Calculated properties

Q: What does r²SCAN+rVV10 give for the reaction Hf(NEtMe)4 → C12H31HfN4* + H* (by C-H scission; Hf(NEtMe)4 = tetrakis(ethylmethylamido)hafnium) at a full inhibitor layer of butanethiol (bound by BuSH → C4H9* + S* + ½ H2; 2.7 per nm²) on bare W(110) (1.48 nm² cell) (remark: the inhibitors move aside, over an unknown barrier)?
A: The Bader charge of the reacting W atom at the transition state is 0.12 e, the Bader charge of the reacting C atom at the transition state is 0.49 e and the Bader charge of the reacting H atom at the transition state is -0.32 e.